Calculated properties

[LDA] Mo2 Se2 Te4 W1 (P3m1, No. 156), ε_biax = +2% in the (0001) plane, all other strains zero: strain energy = 10.15 meV atom⁻¹, mean in-plane stress (negative in compression) = 3.496 GPa
[r2SCAN] Al7 As3 P2 Sb2 (R3m, No. 160), +3% equibiaxial strain in (10-10): strain energy = 19.20 meV atom⁻¹, mean in-plane stress (negative in compression) = 4.134 GPa
[SevenNet-0 (machine-learned potential)] Ge1 O4 Ti1 (Cc, No. 9), +1% equibiaxial strain in (100): strain energy = 0.333 meV atom⁻¹, mean in-plane stress (negative in compression) = 0.210 GPa
[r2SCAN] Ag1 F2 H1 (P6_3/mmc, No. 194), [1-100]–[0001] shear strain: +1.5%: strain energy = 0.022 meV atom⁻¹, shear stress τ = 0.039 GPa
[HSE06] L12-ordered Fe3Pt, +2.4% equibiaxial strain in (110) (remark: doubtful: the cells may be in different spin or electronic states, so their differences needn't come from the stated change): strain energy = -58.76 meV atom⁻¹, mean in-plane stress (negative in compression) = -0.829 GPa
[PBEsol] Ga1 N2 Sc1 (R-3m, No. 166), +2% uniaxial deformation along [0001], cell otherwise fixed: strain energy = 5.257 meV atom⁻¹, longitudinal stress in uniaxial tension (+) or compression (−) = 8.348 GPa
[PBEsol] K2 Na2 Te4 Ti1 (C222, No. 21), +1% equibiaxial strain in (100): strain energy = 0.334 meV atom⁻¹, mean in-plane stress (negative in compression) = 0.135 GPa
[PBEsol] Sn2SeS3 (R-3m), +2.4% biaxial strain in the (0001) plane: strain energy = 7.075 meV atom⁻¹, mean in-plane stress (negative in compression) = 1.885 GPa
[r2SCAN+D3(BJ)] Hf1 S2 Sn1 Te2 (P3m1, No. 156), uniaxial strain ∥ [11-20]: +3% (remark: doubtful: two programs disagree under rVV10): strain energy = 5.965 meV atom⁻¹
[rev-vdW-DF2] Rb2CdF2I2 (I4/mmm), -1% biaxial strain in the (001) plane: strain energy = 1.167 meV atom⁻¹, mean in-plane stress (negative in compression) = -0.683 GPa
[r2SCAN] S1 Se3 Zn4 (P3m1, No. 156), -1.5% equibiaxial strain in (0001): strain energy = 4.400 meV atom⁻¹, mean in-plane stress (negative in compression) = -2.187 GPa
[PBEsol] Ga1 N3 Sc2 (I4/mmm, No. 139), ε_biax = +2% in the (001) plane, all other strains zero: strain energy = 12.05 meV atom⁻¹, mean in-plane stress (negative in compression) = 8.536 GPa
[Stillinger-Weber (force field)] Cd4 S1 Se3 (R3m, No. 160), +1% equibiaxial strain in (0001): strain energy = 1.972 meV atom⁻¹, mean in-plane stress (negative in compression) = 1.157 GPa
[PBEsol] Al1 Au1 S2 (R-3m, No. 166), +2% equibiaxial strain in (0001): strain energy = 6.030 meV atom⁻¹, mean in-plane stress (negative in compression) = 2.457 GPa
[PBEsol] Mg3 Nb2 O8 (C2/m, No. 12), -4.5% uniaxial deformation along [001], cell otherwise fixed: strain energy = 13.90 meV atom⁻¹, longitudinal stress in uniaxial tension (+) or compression (−) = -8.597 GPa
[WC] GaAl5SbAs5 (P3m1), -4.5% biaxial strain in the (0001) plane, other dimensions held: strain energy = 56.48 meV atom⁻¹, mean in-plane stress (negative in compression) = -9.169 GPa
[PET-MAD-S 1.6 (machine-learned potential)] ilmenite CdSnO3 (R-3, No. 148), -2.4% equibiaxial strain in (10-10): strain energy = 10.27 meV atom⁻¹, mean in-plane stress (negative in compression) = -5.349 GPa
[PBEsol] tetragonal HfO2, uniaxial strain ∥ [110]: +2%: strain energy = 5.998 meV atom⁻¹, longitudinal stress in uniaxial tension (+) or compression (−) = 8.753 GPa
[PET-MAD-S 1.6 (machine-learned potential)] Ba1 F6 Sn1 (Fm-3m, No. 225), +0.8% equibiaxial strain in (001): strain energy = 0.988 meV atom⁻¹, mean in-plane stress (negative in compression) = 0.796 GPa
[r2SCAN+D3(BJ)] Hf1 Se2 Te2 Zr1 (Cm, No. 8), +1.5% equibiaxial strain in (100): strain energy = 3.959 meV atom⁻¹, mean in-plane stress (negative in compression) = 1.576 GPa
[PET-OMAD-S (machine-learned potential)] face-centered cubic Ag, +0.75% equibiaxial strain in (110): strain energy = 1.024 meV atom⁻¹, mean in-plane stress (negative in compression) = 1.296 GPa
[r2SCAN+rVV10] Ge2 S3 (R-3, No. 148), uniaxial strain ∥ [0001]: +1%: strain energy = 0.085 meV atom⁻¹, longitudinal stress in uniaxial tension (+) or compression (−) = 0.108 GPa
[mBEEF] LiAuH2 (R-3m), -1.5% uniaxial strain along [0001]: strain energy = 0.786 meV atom⁻¹, longitudinal stress in uniaxial tension (+) or compression (−) = -1.431 GPa
[GFN1-xTB (tight binding)] Co1 Si1 (Pnma, No. 62), uniaxial strain ∥ [010]: +0.5% (remark: doubtful: it relaxed to a cell whose proportions differ from the given one's by over 8%): strain energy = 0.049 meV atom⁻¹, longitudinal stress in uniaxial tension (+) or compression (−) = 0.305 GPa
[optB88-vdW] CdLa3O (Pm-3m), +2% uniaxial strain along [110], other dimensions held: strain energy = 3.487 meV atom⁻¹, longitudinal stress in uniaxial tension (+) or compression (−) = 2.089 GPa
[rev-vdW-DF2] Hf1 Pt1 Se6 Zr1 (P3m1, No. 156), -1% equibiaxial strain in (0001): strain energy = 2.309 meV atom⁻¹, mean in-plane stress (negative in compression) = -1.506 GPa
[GFN1-xTB (tight binding)] Al4 As3 In2 P3 (P3m1, No. 156), +2% equibiaxial strain in (0001): strain energy = 6.362 meV atom⁻¹, mean in-plane stress (negative in compression) = 2.157 GPa
[MACE-MPA-0+D3(BJ) (machine-learned potential)] rhombohedral BiAlO3 (R3c), +2.4% biaxial strain in the (11-20) plane: strain energy = 9.667 meV atom⁻¹, mean in-plane stress (negative in compression) = 5.517 GPa
[r2SCAN] YSc2InN4 (I4/mmm), +1% uniaxial strain along [110]: strain energy = 1.123 meV atom⁻¹, longitudinal stress in uniaxial tension (+) or compression (−) = 3.039 GPa
[r2SCAN] Mo1 O6 Zn3 (R3, No. 146), +1% equibiaxial strain in (0001): strain energy = 1.742 meV atom⁻¹, mean in-plane stress (negative in compression) = 2.444 GPa
[r2SCAN] B2 C2 Mg1 (Pnnm, No. 58), [010]–[001] shear strain: +5.4%: strain energy = 5.587 meV atom⁻¹, shear stress τ = 3.592 GPa
[SevenNet-0 (machine-learned potential)] Br1 Cl3 K1 Na2 Tl1 (Pm, No. 6), +3% equibiaxial strain in (001): strain energy = 4.376 meV atom⁻¹, mean in-plane stress (negative in compression) = 0.786 GPa